Computed values

When PaNiAg$_{4}$ in Cmcm, no. 63 is calculated with r²SCAN (remark: the magnetic order is undecided), the magnetization M is 0.0 μB per atom.
We ran HSE on BaCo$_{2}$O$_{4}$ in Cmc2$_{1}$, no. 36 and found that its magnetization M is 0.0 μB per atom.
When Ba$_{3}$GaTiN$_{4}$ in P2$_{1}$/c, no. 14 is calculated with r²SCAN, the magnetization M is 0.0 μB per atom.
When Rb2(NH2)Cl in R-3m is calculated with r2SCAN+rVV10, the magnetization M is 0.0 μB per atom.
When Pt3AlO2 in R-3m is calculated with r²SCAN (remark: the magnetic order is undecided), the magnetization M is 0.1 μB per atom.
We ran r²SCAN on pyrite-type magnesium ditelluride and found that its magnetization M is 0.0 μB per atom.
When Cr$_{5}$Ge in P$\bar{3}$m1, no. 164 is calculated with r²SCAN, the magnetization M is 0.3 μB per atom.
When Ti$_{3}$Cr$_{3}$GaGe$_{2}$ in Pnma, no. 62 is calculated with r²SCAN, the magnetization M is 0.0 μB per atom.